Simulation summary

Task: estimate the r2SCAN+rVV10 result for EtOH adsorbed on amorphous SiO2 with 4.1 OH per nm² (coverage 0.69 × 10¹⁴ cm⁻², molecular state) (remark: this method missed its lab check; one small patch, and a learned potential made the glass; the surface is metastable, as it has a lower form).
Answer: adsorption energy (negative if bound) -1.00 eV

Task: estimate the r2SCAN+rVV10 result for atomic O adsorbed on hydroxylated α-Al2O3(1-102), with 4.1 terminal OH and 4.1 bridging OH per nm² (adsorbate density 0.82 nm^-2) (remark: not checked against measurements; a bond of the surface opens).
Answer: adsorption energy (negative if bound) -2.52 eV and adsorption energy with respect to 1/2 O2(g) 0.31 eV

Task: estimate the RPBE-D3//r2SCAN+rVV10 result for hydroxylated monoclinic HfO2(-111) with 2.3 terminal OH, 2.3 bridging OH and 2.3 H2O per nm², with SF6 adsorbed (coverage 0.76 × 10¹⁴ cm⁻², molecular state) (remark: not checked against measurements).
Answer: adsorption energy (negative if bound) -0.22 eV

Task: estimate the ωB97M-V//r2SCAN+rVV10 result for AlMeCl2 adsorbed on bare Si(100), with buckled dimers (p(2×2)) (coverage 0.85 × 10¹⁴ cm⁻², molecular state) (remark: the same calculation in r2SCAN+rVV10 missed its lab check; counts from the monomer, though the vapour can be largely dimers; at best metastable, as a reacted form is lower in r2SCAN+rVV10).
Answer: adsorption energy (negative if bound) -2.32 eV

Task: estimate the rev-vdW-DF2 result for MoCp(CO)2(NO) adsorbed on Mo(110) precovered with 1.7 (Cp) per nm² (surface cell area 1.75 nm²) (remark: this method missed its lab check on clean surfaces; an adsorbed state may be short-lived; it may split as it lands).
Answer: adsorption energy E_ads (negative = bound) -6.30 eV